Crystal & Symmetry & System & Functional & Ionization potential [eV] \\
\hline
Ga$_3$BN$_2$P$_2$ & P3m1 & (11$\bar{2}$0) surface plane, slab thickness = 6.7 Å & WC & 5.3 \\
KBaSb & F$\bar{4}$3m & (110) surface plane, slab thickness = 11.5 Å & HISS & 3.4 \\
BeP$_2$ & P2$_1$/c & (100) surface plane, slab thickness = 7.9 Å & HSE06 & 5.6 \\
Cd$_4$ZnTe$_5$ & Cm & (010) surface plane, slab thickness = 9.0 Å & r2SCAN & 5.5 \\